{"formula": "AlB5N3As3", "sg": "Amm2", "xc": "GFN1-xTB (tight binding)", "remark": "doubtful: it relaxed to a cell whose proportions differ from the given one's by over 8%", "density of states within about 0.4 eV of the Fermi energy [states/eV per atom]": 0.288}
{"formula": "CdPt4U", "sg": "F-43m", "xc": "rVV10", "remark": "not the ground state", "E_f [eV atom⁻¹]": -0.6}
{"formula": "Ag3PO4", "sg": "P-43m", "xc": "r2SCAN+D3(BJ)", "theoretical band gap [eV]": 0.2}
{"formula": "Tl5AlAu6Ba2", "sg": "Pm", "xc": "PET-MAD-S 1.6 (machine-learned potential)", "remark": "without LO-TO splitting", "top zone-centre optical mode [cm⁻¹]": 244}